Within r2SCAN+D4, AlSiTe3 (P-31m) is found to have a volume of 29.4 Å³ per atom.
BrCl4Cs (P2_1/c) was studied in r2SCAN+rVV10, where its volume equals 31.5 Å³ per atom.
H3MgNi (Pm-3m) was studied in DFT (r2SCAN), where its volume equals 7.3 Å³ per atom.
Al2BiS4 (P4/nnc) was studied in r2SCAN+rVV10, where its volume equals 24.0 Å³ per atom.
Within DFT (r2SCAN), CoNi2O6W (R3) is found to have a volume of 10.2 Å³ per atom.
Within r2SCAN+rVV10, TaNiPt2 (Pmmn) is found to have a volume of 14.3 Å³ per atom.
Within DFT (r2SCAN), SrPt3Be2 (P6/mmm) is found to have a volume of 15.6 Å³ per atom.
Within DFT (r2SCAN), BiLu2O4Zr (P4/mmm) is found to have a volume of 15.7 Å³ per atom.